DFT results

Zr₄VNi₄P₄ (I4/m) by r2SCAN -> mass per unit volume 6.98 g/cm3, E_compound − E_competing phases 69 meV/atom, E_coh per atom 5.68 eV per atom, electronic DOS g(EF) 0.66 per eV per atom